Computed values

| Formula | System | Method | Remark | Change in anion energy upon geometry optimization from the neutral structure [eV] |
|---|---|---|---|---|
| gaseous MnI3 | name: manganese triiodide | ωB97M-V//ωB97X-D3(BJ) | spin-contaminated | -1.19 |
| gaseous NiCl | name: nickel monochloride | ωB97M-V//ωB97X-D3(BJ) | an electronic state is unsure; a ground state's spin is unsure; not a one-electron transition, so may not be a spectrum's first strong band | -0.05 |